When HgMoO4 in P2/c is calculated with rMGGAC, the m_h* (harmonic average over directions) is 1.097 m₀ and the median optical transition energy is 5.524 eV.
We ran HSE on PtS in P42/m and found that its calculated minimum vertical band gap is 1.370 eV. When PtS (tetragonal, B17, P42/mmc) is measured, the band gap is 0.64 eV (polycrystal, thermal gap, p-type).